{"formula": "RbAuF6", "sg": "R-3", "xc": "r²SCAN", "formation energy [eV per atom]": -1.7}
{"formula": "C18Cl12", "sg": "C2/c, #15", "xc": "rVV10", "formation energy [eV per atom]": -0.1}
{"formula": "In2B2As3Sb", "sg": "Fmm2, #42", "xc": "r²SCAN", "formation energy [eV per atom]": 0.2}
{"formula": "Cs2PoI6", "sg": "Fm-3m, #225", "xc": "r²SCAN", "formation energy [eV per atom]": -1.2}
{"formula": "Y3NiAg2", "sg": "P4/mmm", "xc": "HSE", "remark": "doubtful: it includes the strain energy of another functional's geometry", "formation energy [eV per atom]": -0.4}
{"formula": "RhCo7", "sg": "Fm-3m, #225", "xc": "MACE-MPA-0 (machine-learned potential)", "formation energy [eV per atom]": 0.0}
{"formula": "KO2Cl", "sg": "Cmcm, #63", "xc": "r²SCAN", "formation energy [eV per atom]": -0.8}
{"formula": "GaAl4N2P3", "sg": "R3m, #160", "xc": "mBEEF", "remark": "doubtful: it includes the strain energy of another functional's geometry", "formation energy [eV per atom]": -0.6}
{"formula": "Ga4AlN2As3", "sg": "Imm2, #44", "xc": "GGA-PBEsol", "formation energy [eV per atom]": -0.3}
{"formula": "Zr2CrAu", "sg": "P4/mmm", "xc": "r²SCAN", "formation energy [eV per atom]": -0.2}
{"formula": "CsInZnF6", "sg": "P312, #149", "xc": "PET-MAD-S 1.6+D3(BJ) (machine-learned potential)", "formation energy [eV per atom]": -2.8}
{"formula": "ordered Zr0.75Ti0.25Sb", "sg": "P3m1, #156", "xc": "LDA+SOC", "remark": "doubtful: it includes the strain energy of another functional's geometry", "formation energy [eV per atom]": -0.6}
{"formula": "ordered Ba0.25Sr0.75AuSi", "sg": "C2/m, #12", "xc": "SevenNet-l3i5 (machine-learned potential)", "formation energy [eV per atom]": -0.6}
{"formula": "TiMo2AlC2", "sg": "P63/mmc", "xc": "MS1", "formation energy [eV per atom]": -0.4}
{"formula": "TiTaMoIr", "sg": "F-43m, #216", "xc": "r²SCAN", "formation energy [eV per atom]": -0.6}
{"formula": "AgScTe2", "sg": "I-42d, #122", "xc": "TM", "formation energy [eV per atom]": -0.5}
{"formula": "RuNi3Al4", "sg": "P4/mmm, #123", "xc": "mBEEF", "formation energy [eV per atom]": -0.8}
{"formula": "Ge3Sn4", "sg": "R3c, #161", "xc": "TM", "remark": "doubtful: it includes the strain energy of another functional's geometry", "formation energy [eV per atom]": 0.1}
{"formula": "Ba2HfNbSe6", "sg": "P4/mmm, #123", "xc": "r²SCAN", "formation energy [eV per atom]": -1.6}
{"formula": "AlAsS2", "sg": "P2/c, #13", "xc": "r²SCAN", "formation energy [eV per atom]": -0.6}
{"formula": "RhAgRu6", "sg": "P2/m, #10", "xc": "r²SCAN", "formation energy [eV per atom]": 0.2}
{"formula": "Mg3ScTe4", "sg": "Cmmm, #65", "xc": "HSE", "remark": "doubtful: it includes the strain energy of another functional's geometry", "formation energy [eV per atom]": -1.0}
{"formula": "BaPdAs", "sg": "P-6m2, #187", "xc": "GGA-PBEsol", "formation energy [eV per atom]": -1.0}
{"formula": "P4SO7", "sg": "P-1, #2", "xc": "rev-vdW-DF2", "formation energy [eV per atom]": -1.7}
{"formula": "ZrTa2SiC4", "sg": "R3m, #160", "xc": "RPA@r2SCAN", "formation energy [eV per atom]": -0.4}
{"formula": "ordered NaMg0.5Hg0.5F3", "sg": "R3, #146", "case": "ordering with R3 symmetry, 50% of pairs unlike", "xc": "GGA-PBEsol", "formation energy [eV per atom]": -2.6}
{"formula": "magnesium sulfide (MgS)", "sg": "P3m1, #156", "xc": "SG4", "remark": "doubtful: it includes the strain energy of another functional's geometry", "formation energy [eV per atom]": -1.3, "measured": "MgS (Fm-3m): formation enthalpy = -346 kJ/mol (298.15 K)"}
{"formula": "AuZnAs", "sg": "P-42m, #111", "xc": "HSE", "remark": "doubtful: it includes the strain energy of another functional's geometry", "formation energy [eV per atom]": 0.0}
{"formula": "HgHfN2", "sg": "P3m1, #156", "xc": "r²SCAN", "remark": "doubtful: two programs disagree under PBEsol", "formation energy [eV per atom]": -0.6}
{"formula": "K2InScI6", "sg": "R3", "xc": "r²SCAN", "formation energy [eV per atom]": -1.5}
{"formula": "K3Rb3H4Br2", "sg": "C2", "xc": "GGA-PBEsol", "formation energy [eV per atom]": -0.7}
{"formula": "ScMn3Au12", "sg": "P4/mmm", "xc": "MACE-MPA-0 (machine-learned potential)", "remark": "not the ground state", "formation energy [eV per atom]": -0.2}